DFT results

| formula | symmetry | case | functional | remark | result | experiment |
|---|---|---|---|---|---|---|
| monoclinic As5 La1 | P2_1/m, No. 11 | neutral La monovacancy (VLa), 36-atom host supercell | DFT-HSE06 | - | theoretical occupied-unoccupied gap 0.000 eV | - |
| gamma-InSe | R3m | W substituting for In (site 2 of 2), 1 in 14 | MS-PBEl | doubtful: the moment doesn't fit the electron count, so bands are partly filled on this k-mesh | theoretical occupied-unoccupied gap 0.000 eV | - |
| 2H-ScCuO2 | P6_3/mmc, No. 194 | Sr substituting for Sc (SrSc), 1 in every 8 substituted | r2SCAN0 | doubtful: a hybrid seldom loses a moment, so this one has probably kept a false state from its start | theoretical occupied-unoccupied gap 0.000 eV; net spin magnetisation per cell 0.000 Bohr magnetons; maximum local spin moment 0.000 Bohr magnetons | - |
| orthorhombic Pd1 Si1 Zr1 | Pnma, No. 62 | Nb substituting for Zr (NbZr), 1 in every 8 substituted | DFT-PBEsol | - | theoretical occupied-unoccupied gap 0.000 eV | - |
| TlCuHfS3 | Cmcm | Br substituting for S (3-fold site), 1 in 18 | DFT-PBEsol | - | theoretical occupied-unoccupied gap 0.000 eV | - |
| orthorhombic Cu1 O3 Si1 | Pmma, No. 51 | - | DFT-HSE06 | not the ground state | theoretical occupied-unoccupied gap 3.804 eV; maximum local spin moment 0.752 Bohr magnetons | - |
| tetragonal Ba2 In2 O5 | P4/mmm, No. 123 | Ge substituting for In (GeIn), dopant: Ge, 12.5% | BLYP | - | theoretical occupied-unoccupied gap 0.000 eV | - |
| trigonal Mg3 S4 Te2 Zn3 | P3m1, No. 156 | Se substituting for S (SeS) (site 2 of 4), 1 in every 12 substituted | SOGGA | - | theoretical occupied-unoccupied gap 0.103 eV | - |
| monoclinic As1 Ga4 N1 P2 | Pm, No. 6 | neutral As-on-P antisite (AsP) (site 2 of 2), 32-atom host supercell | DFT-r2SCAN | - | theoretical occupied-unoccupied gap 0.000 eV | - |
| alpha-PbO2-type GeO2 | - | Ru substituting for Ge (RuGe), 1 in every 8 substituted | DFT (LDA) | - | theoretical occupied-unoccupied gap 0.000 eV | - |
| orthorhombic Ga1 In2 P3 | Pmm2, No. 25 | neutral Ga monovacancy (VGa), 24-atom host supercell | DFT-PBEsol | - | theoretical occupied-unoccupied gap 0.000 eV | - |
| Co2 Pd1 Se12 Ta4 | - | 2D slab | HISS | doubtful: the moment doesn't fit the electron count, so bands are partly filled on this k-mesh | theoretical occupied-unoccupied gap 0.000 eV; maximum local spin moment 0.185 Bohr magnetons | - |
| U3Sb4 | I-43d | - | DFT-HSE06 | doubtful: the moment doesn't fit the electron count, so bands are partly filled on this k-mesh | theoretical occupied-unoccupied gap 0.000 eV; maximum local spin moment 2.518 Bohr magnetons | ordered moment 1.72 μB (Th3P4 type, for U, U1-4 sites, net moment along [001]) |
| chalcopyrite ZnSnAs2 | - | Au substituting for Sn (AuSn), dopant: Au, 10% | r2SCAN+D3(BJ) | doubtful: the moment doesn't fit the electron count, so bands are partly filled on this k-mesh | theoretical occupied-unoccupied gap 0.000 eV | - |
| α-As2Te3 | C2/m, No. 12 | Rh substituting for Te (RhTe) (site 2 of 3), 1 in every 18 substituted | vdW-DF-cx | - | theoretical occupied-unoccupied gap 0.000 eV | - |
| rhombohedral Al1 O6 Sc1 Zn3 | R3m, No. 160 | neutral Al-on-Zn antisite (AlZn) (site 2 of 3), 33-atom host supercell | DFT-HSE06 | - | theoretical occupied-unoccupied gap 0.000 eV | - |
| tetragonal Al4 Ga1 N2 P3 | I-4m2, No. 119 | - | SOGGA | - | theoretical occupied-unoccupied gap 0.000 eV | - |
| hexagonal O11 Sr1 Ta4 | P6_322, No. 182 | Mo substituting for Ta (MoTa) (site 2 of 2), 1 in every 8 substituted | MS0 | - | theoretical occupied-unoccupied gap 1.288 eV | - |
| triclinic Cs2 H2 S4 Th1 | P-1, No. 2 | Br substituting for S (BrS) (next to 2 Th), 1 in every 16 substituted | DFT-HSE06 | - | theoretical occupied-unoccupied gap 0.511 eV; maximum local spin moment 0.169 Bohr magnetons | - |
| AlB3P4 | R3m | Sb substituting for P (site 3 of 4), 1 in 16 | r2SCAN+D3(BJ) | - | theoretical occupied-unoccupied gap 0.000 eV | - |
| trigonal Cd3 Se2 Te4 Zn3 | P3m1, No. 156 | - | optB88-vdW | - | theoretical occupied-unoccupied gap 0.144 eV | - |
| tetragonal Ba1 O8 Sr1 W2 | I-4m2, No. 119 | neutral O monovacancy (VO) (site 1 of 2), 36-atom host supercell | SCAN+rVV10 | - | theoretical occupied-unoccupied gap 2.466 eV | - |
| fischesserite (Ag3AuSe2) | - | Bi substituting for Se (BiSe), 1 in every 8 substituted | DFT-HSE06 | - | theoretical occupied-unoccupied gap 0.000 eV | - |
| In3Ga9Al12GeAs23 | Cm | - | DFT-HSE06 | - | theoretical occupied-unoccupied gap 0.000 eV | - |
| trigonal Hf1 I3 | P-31m, No. 162 | neutral I interstitial (I_i), 24-atom host supercell | DFT (LDA) | - | theoretical occupied-unoccupied gap 0.000 eV | - |
| trigonal Cl6 Cr1 Cs1 V1 | P312, No. 149 | neutral Cl monovacancy (v_Cl), 27-atom host supercell | WC | - | theoretical occupied-unoccupied gap 0.264 eV | - |
| monoclinic Pb5 S1 Se7 Sn3 | Pm, No. 6 | neutral Se-on-Pb antisite (SePb) (site 2 of 5), 32-atom host supercell | r2SCAN+SOC | - | theoretical occupied-unoccupied gap 0.123 eV | - |
| Bi2Al4O9 | Pbam | Ti substituting for Bi, 1 in 4 | DFT-r2SCAN | - | theoretical occupied-unoccupied gap 1.026 eV | - |
| orthorhombic Ba2 S4 Si1 | Ama2, No. 40 | Al substituting for Si (AlSi), 1 in every 4 substituted | DFT-HSE06 | doubtful: the run may have ended in a false, metastable or unconverged electronic or spin state | theoretical occupied-unoccupied gap 0.000 eV | - |
| orthorhombic As2 Ga3 N1 | C222_1, No. 20 | neutral As monovacancy (VAs) (site 2 of 2), 24-atom host supercell | r2SCAN+D4 | - | theoretical occupied-unoccupied gap 0.000 eV | - |
| rhombohedral Hg1 Se1 Te3 Zn3 | R3m, No. 160 | Al substituting for Hg (AlHg) (site 2 of 2), dopant: Al, 25% | vdW-DF2 | - | theoretical occupied-unoccupied gap 0.000 eV | - |
| orthorhombic As1 Li2 Na1 O4 | Pmn2_1, No. 31 | P substituting for O (PO) (site 2 of 3), 1 in every 16 substituted | DD-PBE0 | - | theoretical occupied-unoccupied gap 3.688 eV; net spin magnetisation per cell 1 Bohr magnetons; maximum local spin moment 0.369 Bohr magnetons | - |